With LAK on r2SCAN geometries, we obtain for a Ga atom (bonded to 4 O; 2.68 Å from the defect) at interstitial H (charge +1; as a hydroxyl; nearest metals Ga at 2.3 Å, Ga at 2.6 Å, Ga at 2.6 Å, Ga at 2.7 Å and Ga at 2.9 Å) in a-InGaO (In:Ga = 1:5) (remark: such values missed their lab check; a learned potential made the glass) a quadrupole coupling C_Q of ⁷¹Ga of 19.2 MHz.
Calculations on the decomposition of SiH₂Cl₂* to SiH₂Cl* + Cl* over silicon-terminated C54 TiSi₂(111) with additional preadsorbed silicon (8.8 atoms/nm²) (surface cell area 1.36 nm²) with rev-vdW-DF2 (remark: not checked against measurements) yield a reaction energy (each species adsorbed separately) of -0.42 eV.
Calculations on the reaction between adsorbed cyclo[C(C(CH)(CH₂))CCHC(CH₂)CHCH] and adsorbed O that yields adsorbed cyclo[C(C(C)(CH₂))CCHC(CH₂)CHCH] and OH on Ru(10-15) with RPBE//rev-vdW-DF2 (remark: not checked against measurements) yield a reaction energy (each species adsorbed separately) of 0.11 eV.
Calculations on the reaction O-H* + RuO4 → O-RuO3(OH)* at a full inhibitor layer of butylphosphonic acid (bound by BuPO3H2 + OH* → PC4H10O3* + H2O; 3.4 per nm²) on amorphous SiO₂ with 4.1 OH/nm² (10 Pa gas pressure, 1.45 nm² cell) with transition-state theory on rev-vdW-DF2//r2SCAN+rVV10 (remark: not checked against measurements; one patch of a glass that a learned potential made; the slab has a lower form; with estimated vibrations) yield a log10 of the rate constant of the reaction from the adsorbed state in s⁻¹ (250 °C) of -7.3.
With HISS, we obtain for an O vacancy with added S near the interface of amorphous SiO2 on amorphous InGaZnO4 (model 2) (0.5 Å into the amorphous InGaZnO4 from interface 2) (remark: one site in one model; not checked against measurements) a binding energy (positive if bound) relative to a free S atom (charge +1 before and after) of 3.17 eV and a binding energy (positive if bound) relative to a free S atom (charge 0 before and after) of 4.40 eV.
With ωB97X-D3(BJ), we obtain for gaseous ZrCp(NH2)3 (name: triamido(cyclopentadienyl)zirconium) a largest N-Zr-N angle of 113 degrees.
With r2SCAN+rVV10, we obtain for a parallel-plate capacitor of wurtzite-type Al₀.₆₇Sc₀.₃₃N(0001) with both Nb(110) plates grounded (8 cation planes thick, ordered alloy with zigzag chains of the rarer cation, bcc Nb strained to fit the film, abrupt single-domain model, planes counted from the interface that the polarization points away from) (remark: not checked against measurements; the electrode is strained by up to 5.1%) a mean cation Bader charge in cation plane 1 of 2.17 e, a mean cation Bader charge in cation plane 2 of 2.22 e, a mean cation Bader charge in cation plane 3 of 2.23 e, a mean cation Bader charge in cation plane 4 of 2.22 e, a mean cation Bader charge in cation plane 5 of 2.22 e and a mean cation Bader charge in cation plane 6 of 2.22 e.
With PBEsol on rescaled r2SCAN geometries, we obtain for interstitial F (Fᵢ) in Al₃Sc (Pm-3m) (HF and H₂ partial pressures of 1 bar each, compound formation neglected) (remark: not checked against measurements) a log10 of the solubility in F atoms per host atom (100 °C) of -15.6, a log10 of the solubility in F atoms per host atom (400 °C) of -10.4 and a log10 of the solubility in F atoms per host atom (800 °C) of -7.8.